An O atom (bonded to 2 In, 1 Ga and 1 Zn; to 3 In, 1 Ga and 1 Zn without the defect; 3.96 Å from the defect) at an O vacancy holding one H (charge -1; as H on metal; the missing O was bonded to 1 In, 1 Ga and 2 Zn; nearest metals Ga at 1.7 Å, Zn at 2.0 Å, Zn at 2.4 Å, In at 3.1 Å and Ga at 3.2 Å) in amorphous InGaZnO4 was studied in LAK on r²SCAN geometries (remark: such values missed their lab check; a learned potential made the glass; it may ionize in a larger cell; metals trap two of the electrons, and in HSE06 such forms are almost never as stable as charge +1), where its ¹⁷O quadrupole coupling constant (C_Q) equals 1.70 MHz.